{"compound": "triclinic Hg2Cd4S4TeSe", "space_group": "P1, No. 1", "method": "HSE06", "calculated band gap [eV]": 1.11}
{"compound": "rhombohedral SnMgO3", "space_group": "R32, No. 155", "method": "HSE06", "calculated band gap [eV]": 4.12, "expt.": "SnMgO3 (phase not stated): optical gap 3.38 eV (film, direct allowed, spray-deposited from 1:1 Mg:Sn solution, annealed at 500 C, Tauc plot)"}
{"compound": "triclinic AlAgP2Se5S", "space_group": "P1, No. 1", "method": "HSE06+D3", "calculated band gap [eV]": 2.33}
{"compound": "rhombohedral CaCN2", "space_group": "R-3m, No. 166", "method": "LAK", "calculated band gap [eV]": 3.79}
{"compound": "triclinic I8BrCl3", "space_group": "P1, No. 1", "method": "DD-r²SCANH", "calculated band gap [eV]": 2.64}
{"compound": "orthorhombic RhCr", "space_group": "Pmma, No. 51", "method": "BLYP", "calculated band gap [eV]": 0.00}
{"compound": "orthorhombic RhIrMo2", "space_group": "Pmm2, No. 25", "method": "HSE06", "calculated band gap [eV]": 0.00}
{"compound": "monoclinic KCs2H6N3", "space_group": "Cm, No. 8", "method": "LDA", "calculated band gap [eV]": 1.70}
{"compound": "ZrSc3Fe2Pd2", "space_group": "I4mm", "method": "vdW-DF-cx", "calculated band gap [eV]": 0.00}
{"compound": "rhombohedral Sn5S2Se2Te", "space_group": "R3m, No. 160", "system": "biaxially strained by -1.2% in the (10-10) plane", "method": "HSE03", "remark": "doubtful: the cell's symmetry or starting geometry may have kept it from a lower structure", "calculated band gap [eV]": 0.00}
{"compound": "hexagonal AlZnCu6", "space_group": "P-6m2, No. 187", "method": "HSE06", "calculated band gap [eV]": 0.00}
{"compound": "cubic CoAgP", "space_group": "F-43m, No. 216", "system": "in the RhCoP lattice", "method": "HSE06", "calculated band gap [eV]": 0.00}
{"compound": "orthorhombic Al4YAg", "space_group": "Immm, No. 71", "method": "HSEsol+SOC", "calculated band gap [eV]": 0.00}
{"compound": "post-perovskite PtCaO3", "method": "r2SCAN", "calculated band gap [eV]": 1.66}
{"compound": "tetragonal Co2RuNb", "space_group": "P4/mmm, No. 123", "system": "[001], [110] shear strain component = +3%", "method": "WC", "calculated band gap [eV]": 0.00}
{"compound": "tetragonal BiIr2Ti2Sb", "space_group": "P-4m2, No. 115", "method": "rSCAN", "calculated band gap [eV]": 1.03}
{"compound": "rhombohedral ordered MgS0.2Se0.8", "space_group": "R3m, No. 160", "method": "r²SCAN-L", "calculated band gap [eV]": 3.16}
{"compound": "tetragonal ordered CdS0.5Se0.5", "space_group": "I-42d, No. 122", "method": "optB88-vdW", "calculated band gap [eV]": 0.69}
{"compound": "hexagonal MoN2", "space_group": "P-6m2, No. 187", "system": "P = 5 GPa", "method": "HSE06", "calculated band gap [eV]": 1.30}
{"compound": "brownmillerite In2Sr2O5", "space_group": "Ima2, No. 46", "system": "+2.4% equibiaxial strain in (100), other strain components zero", "method": "SCAN+rVV10", "calculated band gap [eV]": 1.31}
{"compound": "CsNa2InCl6", "space_group": "R3", "method": "HISS", "calculated band gap [eV]": 5.87}
{"compound": "TlHBr", "space_group": "Immm", "method": "HSE06", "calculated band gap [eV]": 3.45}
{"compound": "Rb2Na2STe", "space_group": "P4mm", "system": "on the lattice of Cs2Na2STe", "method": "AM05", "calculated band gap [eV]": 1.77}
{"compound": "orthorhombic ordered In0.8Al0.2As", "space_group": "Imm2, No. 44", "method": "r²SCAN+SOC", "calculated band gap [eV]": 0.40}
{"compound": "Bi2CrAlO6", "space_group": "R3", "system": "on the lattice of Bi2CrGaO6", "method": "BLYP", "calculated band gap [eV]": 1.50}
{"compound": "monoclinic Hg3Zn2STe4", "space_group": "Cm, No. 8", "method": "PBEsol", "calculated band gap [eV]": 0.00}
{"compound": "tetragonal BAl4As4Sb", "space_group": "I-4m2, No. 119", "method": "HSE06", "calculated band gap [eV]": 0.98}
{"compound": "β-PbO2", "method": "HISS", "calculated band gap [eV]": 1.20, "expt.": "optical gap 1.7 eV (β)"}
{"compound": "rhombohedral Hg3CdS3Te", "space_group": "R3m, No. 160", "method": "r2SCAN", "calculated band gap [eV]": 0.00}
{"compound": "rhombohedral AlGa3P3Sb", "space_group": "R3m, No. 160", "system": "in the Ga3AlAs3Sb lattice", "method": "HSE06", "calculated band gap [eV]": 0.45}
{"compound": "tetragonal AlZnPdRh", "space_group": "P4mm, No. 99", "system": "in the RhPdZnGa lattice", "method": "HSE06", "calculated band gap [eV]": 0.00}
{"compound": "rhombohedral RhLaH6", "space_group": "R-3m, No. 166", "method": "DD-RSH-CAM", "calculated band gap [eV]": 2.76}